Calculated properties

A Zn atom (bonded to 4 O; 3.27 Å from the defect) at interstitial H (charge -1; as a hydroxyl; nearest metals Ga at 2.4 Å, In at 2.7 Å, In at 2.9 Å, Zn at 2.9 Å and In at 3.1 Å) in amorphous phase of In-Ga-Zn-O with 2:1:1 cation stoichiometry was studied in DFT (r2SCAN) (remark: such values missed their lab check; a learned potential made the glass; the structure isn't a minimum in HSE06; it may ionize in a larger cell; metals trap two of the electrons, and in HSE06 such forms are almost never as stable as charge +1; includes a lasting rearrangement of the glass), where its C_Q(⁶⁷Zn) equals 25.0 MHz and its quadrupolar asymmetry equals 0.78.
A Zn atom (bonded to 4 O at 1.87 to 2.04 Å) in InGaZnO4 (amorphous, quench rate = 3 K/ps) (quenched structure 5, no defects) was studied in DFT (r2SCAN) (remark: such values missed their lab check; a learned potential made the glass), where its C_Q(⁶⁷Zn) equals -21.4 MHz and its quadrupolar asymmetry equals 0.64.
A Zn atom (bonded to 4 O; 3.43 Å from the defect) at an O vacancy holding one H (charge +1; as H on metal; the missing O was bonded to 1 Ga and 3 Zn; nearest metals Zn at 1.8 Å, Zn at 1.9 Å, Zn at 2.3 Å, Ga at 2.8 Å and Zn at 3.3 Å) in amorphous phase of In-Ga-Zn-O with 1:3:6 cation stoichiometry was studied in DFT (r2SCAN) (remark: such values missed their lab check; a learned potential made the glass), where its C_Q(⁶⁷Zn) equals 48.0 MHz and its quadrupolar asymmetry equals 0.47.
A Zn atom (bonded to 4 O; 3.96 Å from the defect) at an O vacancy holding one H (charge +1; as H on metal; the missing O was bonded to 1 In and 3 Zn; nearest metals Zn at 2.0 Å, Zn at 2.0 Å, In at 2.4 Å, Zn at 2.4 Å and Zn at 3.2 Å) in amorphous In-Zn oxide (In:Zn = 1:3) was studied in DFT (r2SCAN) (remark: such values missed their lab check; a learned potential made the glass), where its C_Q(⁶⁷Zn) equals 21.4 MHz and its quadrupolar asymmetry equals 0.83.
Within LAK on r2SCAN geometries, a Zn atom (bonded to 4 O; 3.30 Å from the defect) at interstitial H (charge -1; as a hydroxyl; nearest metals Zn at 2.5 Å, Zn at 2.5 Å, In at 2.5 Å, Zn at 2.6 Å and Zn at 2.8 Å) in amorphous In-Zn mixed oxide with a molar In-to-Zn ratio of 1:2 (remark: such values missed their lab check; a learned potential made the glass; metals trap two of the electrons, and in HSE06 such forms are almost never as stable as charge +1) is found to have a C_Q(⁶⁷Zn) of -7.6 MHz.
Within DFT (r2SCAN), a Zn atom (bonded to 4 O; 2.85 Å from the defect) at interstitial H (charge -1; as a hydroxyl; nearest metals Zn at 2.3 Å, Zn at 2.3 Å, In at 2.5 Å, Zn at 2.6 Å and Zn at 2.6 Å) in amorphous In-Zn mixed oxide with a molar In-to-Zn ratio of 1:5 (remark: such values missed their lab check; a learned potential made the glass; it may ionize in a larger cell; metals trap two of the electrons, and in HSE06 such forms are almost never as stable as charge +1; includes a lasting rearrangement of the glass) is found to have a C_Q(⁶⁷Zn) of -22.3 MHz and a quadrupolar asymmetry of 0.40.
A Zn atom (bonded to 4 O at 1.92 to 2.14 Å) in amorphous phase of In-Ga-Zn-O with 1:1:4 cation stoichiometry (quenched structure 3, no defects) was studied in HSE06 on r2SCAN geometries (remark: such values missed their lab check; a learned potential made the glass), where its C_Q(⁶⁷Zn) equals -23.7 MHz.
A Zn atom (bonded to 3 O; 3.97 Å from the defect) at an O vacancy (charge +2; the missing O was bonded to 1 Ga and 3 Zn; nearest metals Ga at 2.5 Å, Zn at 2.6 Å, Zn at 2.7 Å, Zn at 2.8 Å and Ga at 3.6 Å) in amorphous Ga-Zn oxide (Ga:Zn = 1:1) was studied in LAK on r2SCAN geometries (remark: such values missed their lab check; a learned potential made the glass; includes a lasting rearrangement of the glass), where its C_Q(⁶⁷Zn) equals 54.8 MHz.
Within DFT (r2SCAN), a Zn atom (bonded to 5 O at 1.95 to 2.30 Å) in amorphous In-Ga-Zn oxide (In:Ga:Zn = 5:1:6) (defect-free, quenched sample 2) (remark: such values missed their lab check; a learned potential made the glass) is found to have a C_Q(⁶⁷Zn) of -14.6 MHz and a quadrupolar asymmetry of 0.54.
Within HSE06 on r2SCAN geometries, a Zn atom (bonded to 3 O; 3.01 Å from the defect) at interstitial H (charge +1; as a hydroxyl; nearest metals Zn at 2.3 Å, In at 2.6 Å, In at 2.7 Å, In at 2.7 Å and Zn at 3.0 Å) in amorphous In-Ga-Zn oxide (In:Ga:Zn = 5:1:3) (remark: such values missed their lab check; a learned potential made the glass) is found to have a C_Q(⁶⁷Zn) of 55.2 MHz.
Within DFT (r2SCAN), a Zn atom (bonded to 4 O at 1.87 to 2.17 Å) in amorphous phase of In-Ga-Zn-O with 1:1:2 cation stoichiometry (quenched structure 1, no defects) (remark: such values missed their lab check; a learned potential made the glass; the sign means little, as η is near 1) is found to have a C_Q(⁶⁷Zn) of 28.7 MHz and a quadrupolar asymmetry of 0.92.